First-principles data

An ordered monolayer of the aminosilane C16H21NSi (O-H* + R-SiMe2(NMe2) → O-SiMe2R* + HNMe2, R = biphenyl-4-yl) on OH-terminated α-cristobalite SiO2(101) (single silanols, 4.9 nm⁻²) (molecular coverage 2.45 nm⁻², 2 per periodic cell) was studied in rev-vdW-DF2 (remark: this kind of calculation missed its lab check), where its molecular layer thickness, taken as the vertical distance from the uncoated surface's top atom to the layer's top atom, H not counted equals 7.1 Å. Within rev-vdW-DF2, an ordered monolayer of the carboxylic acid C13H26O2 (R-COOH → RCOO* + H*, R = dodecyl, H* on a surface anion) on bare (101) surface of anatase TiO2 (molecular coverage 5.17 nm⁻², 2 per periodic cell) (remark: this kind of calculation missed its lab check) is found to have a molecular layer thickness, taken as the vertical distance from the uncoated surface's top atom to the layer's top atom, H not counted of 16.6 Å. Within rev-vdW-DF2, an ordered monolayer of the aminosilane C12H29NSi (O-H* + R-SiMe2(NMe2) → O-SiMe2R* + HNMe2, R = octyl) on α-Al2O3(0001) hydroxylated to 15.3 bridge-bonded OH per nm² (molecular coverage 2.04 nm⁻², 2 per periodic cell) (remark: this kind of calculation missed its lab check) is found to have a molecular layer thickness, taken as the vertical distance from the uncoated surface's top atom to the layer's top atom, H not counted of 7.7 Å. An ordered monolayer of the phosphonic acid C11H26NO3P (R-PO(OH)2 → RPO3H* + ½ H2, R = 11-aminoundecyl) on Cu(111) (clean surface) (molecular coverage 5.21 nm⁻², 2 per periodic cell) was studied in rev-vdW-DF2 (remark: this kind of calculation missed its lab check), where its molecular layer thickness, taken as the vertical distance from the uncoated surface's top atom to the layer's top atom, H not counted equals 16.4 Å. Within rev-vdW-DF2, an ordered monolayer of the carboxylic acid C13H26O2 (R-COOH → RCOO* + H*, R = dodecyl, H* on a surface anion) on (-111) face of bare monoclinic HfO2 (molecular coverage 2.29 nm⁻², 1 per periodic cell) (remark: this kind of calculation missed its lab check) is found to have a molecular layer thickness, taken as the vertical distance from the uncoated surface's top atom to the layer's top atom, H not counted of 7.8 Å. An ordered monolayer of the thiol C8H18S (R-SH → RS* + ½ H2, R = octyl) on Au(111) (clean surface) (molecular coverage 3.92 nm⁻², 2 per periodic cell) was studied in rev-vdW-DF2 (remark: this kind of calculation missed its lab check; without the metal adatoms that real thiolates bind; without the herringbone reconstruction), where its molecular layer thickness, taken as the vertical distance from the uncoated surface's top atom to the layer's top atom, H not counted equals 9.4 Å. An ordered monolayer of the alcohol C18H38O (R-OH → RO* + ½ H2, R = octadecyl) on W(110) (clean surface) (molecular coverage 4.04 nm⁻², 2 per periodic cell) was studied in rev-vdW-DF2 (remark: this kind of calculation missed its lab check), where its molecular layer thickness, taken as the vertical distance from the uncoated surface's top atom to the layer's top atom, H not counted equals 17.9 Å. Within rev-vdW-DF2, an ordered monolayer of the thiol C6H6S (R-SH → RS* + ½ H2, R = phenyl) on bare Ru(0001) (3.97 molecules per nm², 2 per cell) (remark: this kind of calculation missed its lab check) is found to have a molecular layer thickness, taken as the vertical distance from the uncoated surface's top atom to the layer's top atom, H not counted of 6.2 Å.